Crystal, Symmetry, System, Theory, ΔV/V0 [%]
AlSc2Ga2N5, "R3m, #160", pressure: 3 GPa, r2SCAN meta-GGA, -1.250
ZrCaN2, "R-3m, #166", pressure: 4 GPa, r2SCAN meta-GGA, -2.163